Simulation summary

Chlorine in an interstitial position in Ti2GeSi3 (C222_1) was studied in r²SCAN, where its ΔV on adding one Cl atom equals 29.7 Å3 and its M_tot(host cell + one Cl atom) − M_tot(host cell) equals 0.00 μB.

Within r²SCAN, chlorine in an interstitial position in Pt3Sn2Sb4 (Pm) is found to have a ΔV on adding one Cl atom of 23.1 Å3 and a M_tot(host cell + one Cl atom) − M_tot(host cell) of 0.00 μB.

Within r²SCAN, interstitial Cl in FeCo10B3 (Fm-3m) is found to have a ΔV on adding one Cl atom of 10.7 Å3 and a M_tot(host cell + one Cl atom) − M_tot(host cell) of 0.23 μB.

Chlorine in an interstitial position in AlRuO4 (P2_1/c) was studied in r²SCAN, where its ΔV on adding one Cl atom equals 18.1 Å3 and its M_tot(host cell + one Cl atom) − M_tot(host cell) equals 0.99 μB.

Within r²SCAN, chlorine in an interstitial position in ZrTiN2 (R-3m) is found to have a ΔV on adding one Cl atom of 24.6 Å3 and a M_tot(host cell + one Cl atom) − M_tot(host cell) of 0.00 μB.

Within r²SCAN, chlorine in an interstitial position in Al8Ge (I4/mmm) is found to have a ΔV on adding one Cl atom of 37.6 Å3 and a M_tot(host cell + one Cl atom) − M_tot(host cell) of 0.00 μB.

Chlorine in an interstitial position in ZnIn2GeN4 (I-42m) was studied in r²SCAN, where its ΔV on adding one Cl atom equals 18.4 Å3 and its M_tot(host cell + one Cl atom) − M_tot(host cell) equals 1 μB.

Interstitial Cl in ZnTi4N3 (P63/mmc) was studied in r²SCAN, where its ΔV on adding one Cl atom equals 10.1 Å3 and its M_tot(host cell + one Cl atom) − M_tot(host cell) equals 0.00 μB.

Within r²SCAN, chlorine in an interstitial position in Co7NiSi16 (Fm-3m) (remark: with one Ni atom pushed out of its site) is found to have a ΔV on adding one Cl atom of 20.4 Å3.

Chlorine in an interstitial position in BaLa8CoSi6O26 (P3) was studied in r²SCAN+U, where its ΔV on adding one Cl atom equals 16.0 Å3 and its M_tot(host cell + one Cl atom) − M_tot(host cell) equals -1 μB.

Chlorine in an interstitial position in Ni2Si3 (P6_3/mmc) was studied in r²SCAN, where its ΔV on adding one Cl atom equals 23.5 Å3 and its M_tot(host cell + one Cl atom) − M_tot(host cell) equals 0.00 μB.

Chlorine in an interstitial position in CaCu4P2 (P4_2/mnm) was studied in r²SCAN, where its ΔV on adding one Cl atom equals 38.8 Å3 and its M_tot(host cell + one Cl atom) − M_tot(host cell) equals 0.00 μB.

Chlorine in an interstitial position in Nb4O5 (P4_2/nmc) was studied in r²SCAN, where its ΔV on adding one Cl atom equals 17.1 Å3 and its M_tot(host cell + one Cl atom) − M_tot(host cell) equals 0.00 μB.

Within r²SCAN, interstitial Cl in Ti2Ge3Si (C2221) is found to have a ΔV on adding one Cl atom of 28.6 Å3 and a M_tot(host cell + one Cl atom) − M_tot(host cell) of 0.00 μB.

Within r²SCAN, chlorine in an interstitial position in Rh7B3 (P6_3mc) is found to have a ΔV on adding one Cl atom of 20.4 Å3 and a M_tot(host cell + one Cl atom) − M_tot(host cell) of 7.65 μB.

Chlorine in an interstitial position in Hg3ZnSe4 (I-42m) was studied in r²SCAN+rVV10, where its ΔV on adding one Cl atom equals 22.8 Å3 and its M_tot(host cell + one Cl atom) − M_tot(host cell) equals 0.00 μB.

Within r²SCAN, chlorine in an interstitial position in Sc3RhO (Cmcm) (remark: with one O atom pushed out of its site) is found to have a ΔV on adding one Cl atom of 28.2 Å3.

Chlorine in an interstitial position in cubic SrTaO3 was studied in r²SCAN, where its ΔV on adding one Cl atom equals 9.8 Å3 and its M_tot(host cell + one Cl atom) − M_tot(host cell) equals 0.00 μB.

Chlorine in an interstitial position in Zr2TiC2 (C2/m) was studied in r²SCAN (remark: with one C atom pushed out of its site), where its ΔV on adding one Cl atom equals 10.8 Å3.

Chlorine in an interstitial position in IrB (P-6m2) was studied in r²SCAN, where its ΔV on adding one Cl atom equals 25.8 Å3 and its M_tot(host cell + one Cl atom) − M_tot(host cell) equals 0.00 μB.

Within r²SCAN+rVV10, chlorine in an interstitial position in Mg2ZnTe3 (Cc) is found to have a ΔV on adding one Cl atom of 17.2 Å3 and a M_tot(host cell + one Cl atom) − M_tot(host cell) of 0.00 μB.

Within r²SCAN, chlorine in an interstitial position in Hf2CN (R-3m) (remark: with one N atom pushed out of its site) is found to have a ΔV on adding one Cl atom of 22.3 Å3.

Chlorine in an interstitial position in Y2(CN2)3 (C2/m) was studied in r²SCAN, where its ΔV on adding one Cl atom equals 11.3 Å3 and its M_tot(host cell + one Cl atom) − M_tot(host cell) equals 1 μB.

Within r²SCAN, interstitial Cl in Li5As4 (C2/m) is found to have a ΔV on adding one Cl atom of 33.4 Å3 and a M_tot(host cell + one Cl atom) − M_tot(host cell) of 0.00 μB.